Computed values

1. amorphous Ga-Zn oxide (Ga:Zn = 2:1), Zn atom (with a share of the trapped electrons; neighbours O at 2.04, 2.05 and 2.07 Å; nearest metal Ga at 2.42 Å; 5.19 Å from the defect) at interstitial H (charge -1; as a hydroxyl; nearest metals Ga at 2.4 Å, Ga at 2.6 Å, Ga at 2.8 Å, Ga at 2.9 Å and Ga at 3.1 Å): HSE06 on r²SCAN geometries (remark: such values missed their lab check; a learned potential made the glass; metals trap two of the electrons) electric quadrupole interaction constant C_Q(⁶⁷Zn) 15.9 MHz, electric field gradient asymmetry parameter 0.78
2. ZrHfO4 (Pc), substitutional Mg on the Hf site adjacent to an O monovacancy, polar orthorhombic phase, Hf and Zr in alternate (001) planes, charge +1, spin 1/2, on the O site with 2 Hf and 1 Zr at a mean 2.11 Å, about C1 symmetry, nucleus: O with 1 Hf at 2.09 Å and 2 Zr at 2.09 to 2.15 Å, 2.62 Å from the atom with the most spin: PBEsol on HSE06 geometries (remark: this charge is never the stable one) ¹⁷O isotropic hyperfine coupling constant -4.01 MHz, A_dip(¹⁷O) (A∥ = A_iso + 2A_dip) -8.10 MHz, ¹⁷O NQCC 1.06 MHz, net unpaired spin inside the atomic Voronoi polyhedron 0.050 electrons
3. antipolar orthorhombic (Pbca) HfO2 with In on 6.25% of the cation sites and compensating vacancies on 1.56% of the O sites, clamped to the polar phase's (001) plane at +2% biaxial strain, in its own lowest orientation, one quasi-random Hf30In2O63 cell: r²SCAN+rVV10 volume per cation 33.73 Å³, mean in-plane stress (tensile positive) 7.5 GPa
4. F⁻-induced Si-Ge bond rupture with NH4⁺ present in the SiH2(OH)-GeH3 cluster model of SiGe in aqueous media, extra explicit H2O: 3, etchant: 1 mol/L, preassociated, mechanism: associative: ωB97M-V/SMD//B3LYP-D4 (remark: this method missed its lab check) electronic energy change on forming the reactant complex from the isolated reactants -45.4 kJ mol⁻¹, ΔE_elec of TS1 (Si-F formation) vs. separated reactants -21.2 kJ mol⁻¹, electronic energy change from the separated reactants to the first intermediate (adduct) -33.8 kJ mol⁻¹, electronic energy of the second saddle point (Si-Ge breaking) relative to the separated-reactant asymptote -20.5 kJ mol⁻¹, electronic energy of the second intermediate (bond cleaved, new group on the central atom) relative to the separated reactants -34.7 kJ mol⁻¹, electronic energy change from the separated reactants to transition state 3 (hydrogen transfer) -17.8 kJ mol⁻¹
5. amorphous oxide of In and Ga in the atomic ratio 3:1, O atom (bonded to 3 In and 1 Ga; 3.77 Å from the defect) at interstitial H (charge -1; as H on metal; nearest metals In at 1.8 Å, In at 1.9 Å, In at 2.9 Å, In at 3.2 Å and In at 3.3 Å): LAK on r²SCAN geometries (remark: such values missed their lab check; a learned potential made the glass; usually not the lowest form at this charge; the sign means little, as η is near 1) NQCC C_Q for ¹⁷O -1.56 MHz
6. amorphous In-Zn oxide (In:Zn = 2:1), O atom (neighbours In at 2.12 Å (which has 5 O), In at 2.13 Å (5 O), In at 2.42 Å (5 O), In at 2.49 Å (6 O); 2.44 Å from the defect) at an O vacancy (charge +2; the missing O was bonded to 4 In; nearest metals In at 2.4 Å, In at 2.4 Å, In at 2.7 Å, In at 2.9 Å and Zn at 3.6 Å): HSE06 ΔSCF on r²SCAN geometries (remark: not checked against measurements; a learned potential made the glass; without the cell's charged background, about 0.2 eV higher per unit of positive charge) core-electron binding energy shift ΔCEBE of O 1s from the O mean in the defect-free film 0.06 eV
7. bare TiN(100), Cl atom (in Cl3Si; bonded to Si) of the adsorbed product of the step SiCl3* → SiCl2* + Cl* (earlier: Si2Cl6 dissociates at its bond to SiCl3; SiCl3 = trichlorosilyl), coverage 0.86 per nm²: RPBE ΔSCF on r²SCAN+rVV10 geometries (remark: not checked against measurements; the program warned about the relaxation's electronic state; the product may have lower forms; a charge-transfer final state, so the main line may lie higher) Cl 2p3/2 binding energy shift relative to Cl bonded to Si in gas-phase Si2Cl6 (work function of the adsorbate-free surface added) -4.04 eV
8. tetragonal TiSrO3, substitutional Zn on the Ti site, charge -1, spin 1/2, about C1 symmetry, nucleus: O with 2 Ti at 1.89 to 2.08 Å and 3 Sr at 2.70 to 2.79 Å, 5.1 Å from the atom with the most spin: DD-PBE0 on HSE06 geometries (remark: this charge is never the stable one; some of the distortion may be the host's own; the sign means little, as η is near 1) ¹⁷O NQCC 1.13 MHz